Compound	Space group	System	Method	Bulk modulus [GPa]
LiAu3	Pm-3m	on the lattice of NiAu3	DFT (PBEsol)	151
Ga2AlPAs2	I-4m2	-	DFT (PBE)	68